DFT results

| Compound | Case | Method | Remark | Result |
|---|---|---|---|---|
| glassy In2O3–HfO2 (83.5 mol% In2O3, 16.5 mol% HfO2) | - | r2SCAN+rVV10 | a learned potential made the glass | mass density ρm 7.24 g/cm³ |
| amorphous Zr62Nb24Hf14 oxide | - | r2SCAN+rVV10 | a learned potential made the glass | Born effective charge averaged over Hf atoms 5.18 e; Born effective charge averaged over Nb atoms 5.95 e; Born effective charge averaged over O atoms -2.57 e; Born effective charge averaged over Zr atoms 5.32 e |
| glassy SiO2–MgO (52 mol% SiO2, 48 mol% MgO) | - | r2SCAN meta-GGA | a learned potential made the glass | E_form -2.928 eV per atom |
| glassy O71.43Ta28.57 | Mg replacing Ta (MgTa), site-to-site average | HSE06 hybrid DFT | this method missed its lab check; a learned potential made the glass | vertical (Franck–Condon) -2 → -3 transition level above the VBM 3.46 eV; vertical trap depth below the conduction band edge for q = -2 → -3 1.43 eV; vertical (Franck–Condon) -3 → -2 transition level above the VBM 0.37 eV; vertical trap depth below the conduction band edge for q = -3 → -2 4.48 eV |